* NaTlZn$_2$H$_6$ (P4/mmm), pressurized to 5 GPa: r²SCAN calculated band gap E$_g$ 0.0 eV
* TaWMo$_2$Si$_8$ (Cmm2): PBE+rVV10L calculated band gap E$_g$ 0.0 eV
* thortveitite-type In$_2$Si$_2$O$_7$, (001)-plane biaxial strain: +2%: HSE06@PBE calculated band gap E$_g$ 4.5 eV
* CuFeI4 (Cm), -3% biaxial strain in the (001) plane: rev-vdW-DF2 calculated band gap E$_g$ 0.0 eV